Task: estimate the r2SCAN+rVV10 result for C4H5EuN2O7S (P21/c).
Answer: electrons per atom (filled shells, O 2p) 4.8, band centre from the Fermi level (filled shells, O 2p) -3.56 eV, electrons per atom (filled shells, N 2p) 3.6, band centre from the Fermi level (filled shells, N 2p) -5.14 eV, electrons per atom (filled shells, H 1s) 0.5 and band centre from the Fermi level (filled shells, H 1s) -7.30 eV

Q: What does DFT-r2SCAN give for V2TiC2 (R-3m)?
A: The field gradient Vzz (Ti) is 0.09 ×10²¹ V/m², the field gradient's asymmetry (Ti) is 0.00, the quadrupole coupling size (Ti) is 0.548 MHz, the highest NQR line (Ti) is 0.117 MHz, the field gradient Vzz (V) is -1.38 ×10²¹ V/m² and the field gradient's asymmetry (V) is 0.00.

Q: What does r2SCAN+rVV10 give for Eu2Ba2Sb2O (I4/mmm)?
A: The electrons per atom (filled shells, Ba 5p) is 5.9, the band centre from the Fermi level (filled shells, Ba 5p) is -14.35 eV, the electrons per atom (filled shells, Eu 5d) is 1.4, the band centre from the Fermi level (filled shells, Eu 5d) is -3.41 eV, the electrons per atom (filled shells, Eu 4f) is 6.9 and the band centre from the Fermi level (filled shells, Eu 4f) is -0.31 eV.

Q: What does DFT-r2SCAN give for In2Au15Ba2 (R-3m)?
A: The volume is 21 Å³ per atom.

Task: estimate the r2SCAN+rVV10 result for C20H14O10Zn (P-1).
Answer: distance to the next valence band 0.00 eV

Q: What does DFT-r2SCAN give for Zr2TaRh3 (Immm)?
A: The volume is 18 Å³ per atom.

Q: What does DFT-r2SCAN give for Pd5Na3F12 (C2/m)?
A: The electrons per atom (filled shells, Pd 4d) is 8.5, the band centre from the Fermi level (filled shells, Pd 4d) is -2.44 eV, the electrons per atom (filled shells, F 2p) is 5.6 and the band centre from the Fermi level (filled shells, F 2p) is -5.63 eV.

Q: What does r2SCAN+U give for NpUO4 (R-3m)?
A: The energy above hull is 7 meV/atom and the density is 11.04 g/cm³.

Task: estimate the DFT-r2SCAN result for NbMnCo (Imma).
Answer: mean Bader charge (Nb) 0.89 e, mean Bader charge (Mn) -0.09 e and mean Bader charge (Co) -0.80 e

Q: What does DFT-r2SCAN give for YPd2Al2 (P4/nmm)?
A: The width of hyperbolic range is 0.00 eV and the mean interband ε2 from 800 to 2500 nm is 31.

Q: What does DFT-r2SCAN give for AlTiRu2 (P4/mmm)?
A: The interband ε2 (3 eV) is 25 and the interband ε2 (5 eV) is 11.

Q: What does r2SCAN+U give for Pu3ZnK2O12 (P-1)?
A: The quadrupole coupling size (Zn) is 8.38 MHz and the highest NQR line (Zn) is 2.42 MHz.